## methylated amorphous SiO2 as a model for SiOCH, with 2.8 Si–CH3 nm⁻² and 1.4 OH nm⁻², (benzene)(1,3-cyclohexadiene)ruthenium adsorbed on a full inhibitor layer of (dimethylamino)trimethylsilane (bound by SiMe3(NMe2) + H* → SiC3H9* + C2H7N; 0.7 per nm²), 1.45 nm² periodic slab model
HSE06-D3(BJ)//r2SCAN+rVV10 results
remark: not checked against measurements; one patch of a glass that a learned potential made; the slab may have a lower form
molecular adsorption energy (negative if bound): -0.74 eV